DFT results

Task: estimate the r2SCAN result for a Si dangling orbital (•Si≡Ge2O) in the near-interface region of HfO2/SiO2 on (001)-oriented Si0.75Ge0.25 strained to the Si lattice (0.4 Å into the Si0.75Ge0.25 from interface 4, the lower (001) face of Si0.75Ge0.25 against SiO2, total charge 0, reaction: Si-H + NH3 → Si-NH2 + H2) (remark: one path at one site in one model; the products have a lower arrangement; only H's modes are counted; not checked against measurements).
Answer: zero-point energy of the transition state minus that of the reactant state, with hydrogen -0.188 eV, zero-point vibrational energy (ZPVE) correction to the forward barrier height, deuterium case -0.133 eV, zero-point energy correction to the reverse barrier for hydrogen -0.011 eV, zero-point shift of the backward barrier, ²H -0.008 eV, zero-point energy correction to the reaction energy, with hydrogen -0.177 eV and reaction ZPE change, products minus reactants, with D -0.125 eV

Q: What does transition-state theory on optB88-vdW//r²SCAN+rVV10 give for the reaction Hf(NMe2)4 → Hf(NMe2)3* + NMe2* (Hf(NMe2)4 = tetrakis(dimethylamido)hafnium) at a full inhibitor layer of 1,2,4-triazole (bound by triazole → C2H3N3*; 3.8 per nm²) on bare Ru(0001) (1.57 nm² cell, gas at 10 Pa) (remark: not checked against measurements; an unconfirmed saddle; the inhibitors move aside, over an unknown barrier; with estimated vibrations)?
A: The common logarithm of the forward reaction rate coefficient (per second, from the adsorbed state) at 250 °C is -4.2.

Q: What does PBEsol + Boltzmann transport give for Al-terminated D022 Al3Nb(101) with a flat, clean surface (terminated with the top layer 0.88 Å above the next ((Nb)) layer, (1×1) surface cell) (remark: the same calculation in r2SCAN missed its lab check on pure metals)?
A: The 1 - p (0 for a specular surface) is 0.509, the dρ/d(1/t) per surface in the thick-film limit, averaged over transport directions is 70.85 μΩ cm nm, the surface-scattering contribution to the resistivity–thickness product per surface, thick-film limit, current along [010] is 29.57 μΩ cm nm, the surface-scattering contribution to the resistivity–thickness product per surface, thick-film limit, current along [10-1] is 111.15 μΩ cm nm, the 1 - p, unrelaxed (0 for a specular surface) is 0.503 and the fully diffuse value of one surface's contribution to (ρ − ρ_0)d in a thick film is 139.25 μΩ cm nm.

Q: What does r²SCAN+rVV10 give for a single Ti adatom on uncoated TiC(100) (unreacted adsorbed state) (remark: this method missed its lab check)?
A: The adatom binding energy E_b, free-atom reference (positive = bound) is 3.78 eV.

Task: estimate the HSE06-D3(BJ)//r²SCAN+rVV10 result for the reaction O-H* + Ru(tmm)(CO)3 → O-Ru(CO)3(tmm·H)* (Ru(tmm)(CO)3 = tricarbonyl(trimethylenemethane)ruthenium) at a full inhibitor layer of bis(dimethylamino)dimethylsilane (bound by SiMe2(NMe2)2 + H* → SiC4H12N* + C2H7N; 2.3 per nm²) on hydroxylated monoclinic ZrO2(-111), with 4.5 bridging OH per nm² (1.33 nm² cell) (remark: not checked against measurements; from a constrained structure, not a true saddle; other bonds change too; the reference layer relaxed to a lower form).
Answer: transition-state level, with the zero of energy at the separated reactants 3.96 eV, activation barrier from the adsorbed state 4.39 eV and ΔE‡ shift of the TS level by the inhibitor (inhibited − uninhibited, best site on each) 3.77 eV

Q: What does r²SCAN with spin–orbit coupling give for tetragonal La2Cu2In in #127 (relaxed using the r2SCAN functional)?
A: The ballistic conductance per unit area across the (001) plane is 0.462 ×10¹⁵ S/m², the ballistic conductance per unit area across the (100) plane is 0.353 ×10¹⁵ S/m², the ballistic conductance per unit area across the (110) plane is 0.344 ×10¹⁵ S/m², the ballistic conductance per unit area across the (101) plane is 0.461 ×10¹⁵ S/m² and the ballistic conductance per unit area across the (111) plane is 0.455 ×10¹⁵ S/m².

Task: estimate the transition-state theory on r²SCAN+rVV10 result for the reaction C4H7O2* + H* → C3H8 + CO2* at a full inhibitor layer of butanoic acid (bound by nPrCOOH + OH* → C4H7O2* + H2O; 4.5 per nm²) on amorphous Al2O3 surface bearing 7.2 OH groups per nm² (slab cell with a surface area of 1.11 nm²) (remark: this method missed its lab check on layers' densities and losses; one patch of a glass that a learned potential made; the slab has a lower form; with estimated vibrations).
Answer: log10 of the forward pre-exponential factor (in s⁻¹) at 250 °C 13.2 and log10[k₊ (s⁻¹)] for the forward reaction at 250 °C -10.1

Q: What does HSE06 on r²SCAN geometries give for an O atom (neighbours Ga at 1.90 Å (which has 3 O), In at 2.10 Å (4 O), In at 2.20 Å (6 O), Zn at 2.24 Å (4 O); 2.75 Å from the defect) at an O vacancy (charge +1; the missing O was bonded to 1 In, 1 Ga and 1 Zn; nearest metals Ga at 1.7 Å, In at 2.1 Å, Zn at 2.4 Å, In at 3.5 Å and In at 3.5 Å) in a-InGaZnO (In:Ga:Zn = 1:1:4) (remark: not checked against measurements; a learned potential made the glass; it may ionize in a larger cell; this form is never the stable one in HSE06)?
A: The isotropic hyperfine interaction constant of the ¹⁷O nucleus is -55.1 MHz, the principal ¹⁷O hyperfine coupling constant of smallest magnitude is -47.3 MHz, the principal value of A(¹⁷O) with the second-largest magnitude is -47.7 MHz and the ¹⁷O hyperfine coupling A_zz (largest-magnitude principal value) is -70.2 MHz.

Q: What does r²SCAN+rVV10 give for the reaction HfCp(NMe2)3 → Hf(NMe2)3* + C5H5* (HfCp(NMe2)3 = (cyclopentadienyl)tris(dimethylamido)hafnium) on bare Cu(111) (0.88 nm² cell) (remark: not checked against measurements)?
A: The adsorbed-product state energy with respect to the isolated reactants (with annealing of the surface) is -1.75 eV.

Task: estimate the PBE0-D3(BJ) on r²SCAN+rVV10 geometries result for the reaction Zn-O + H2O → Zn-OH + H-O of one molecule with one Zn-O bond in InGaZnO4 with an amorphous structure (one site chosen for a low-lying TS, bond length 1.97 Å, attacked Zn neighbors: 4 O, leaving O neighbors: 2 Zn + 2 In, angles to the bond: 84°, 113°, 166°) (remark: barely checked against measurements; a learned potential made the glass; other bonds change too; probably about 0.2 eV too low, to judge by coupled cluster on molecules; the search is unsure in glasses with a metal; includes the molecule's move from another atom, where it may react more easily; the attacked bond doesn't fully break).
Answer: activation barrier ΔE‡ referenced to the molecule's most stable precursor state at the bond 0.28 eV

Q: What does HSE06 give for a N–vacancy defect pair (N_C–V_C) in 3C-silicon carbide (most favourable atomic arrangement for each defect charge) (remark: a charge isn't stable at this strain; not checked against measurements)?
A: The charge transition level ε(0/-1) relative to the VBM at -2% biaxial strain in the (001) plane, most favorable defect orientation is 2.093 eV and the charge transition level ε(0/-1) relative to the VBM at +2% biaxial strain in the (001) plane, most favorable defect orientation is 1.900 eV.

Task: estimate the HISS result for an H at an O vacancy site in amorphous Ga Zn oxide with Ga and Zn in the atomic ratio 1:5 (E_F at the CBM, chemical potentials referenced to ½O2 and ½H2) (remark: a learned potential made the glass; not checked against measurements; some of its traps are shallow in r2SCAN, and may ionise in a larger cell).
Answer: SD of E_form over sites (charge state -1) 0.34 eV

Q: What does scalar-relativistic r²SCAN give for an isolated neutral Si–Br atom pair (lowest-lying electronic state obtained)?
A: The energy gap between the two lowest electronic configurations found at 0.7 Å is 0.13 eV, the energy gap between the two lowest electronic configurations found at 0.8 Å is 0.41 eV and the energy gap between the two lowest electronic configurations found at 0.9 Å is 1 eV.

Q: What does B2GP-PLYP-D3(BJ)//ωB97X-D3(BJ) give for the F-loss channel forming SCl⁻ in DEA to gaseous SFCl (remark: not checked against measurements)?
A: The reaction threshold energy from thermochemistry at 0 K is 1.00 eV.

Task: estimate the PBE0-D3(BJ)//ωB97X-D3(BJ) result for the gas-phase reaction MoF6 + Si(NH2)4 → Mo(NH2)F5 + SiF(NH2)3 (second reactant: a molecular model of an amino group; surface modeled: silicon nitride) (remark: not checked against measurements).
Answer: reaction enthalpy ΔH_r (298 K) -66.4 kJ mol⁻¹

Task: estimate the RPBE//rev-vdW-DF2 result for surface decomposition of PF2* to PF* + F* on the Si termination of CoSi2(111).
Answer: barrier height from the adsorbed reactant to the transition state 0.62 eV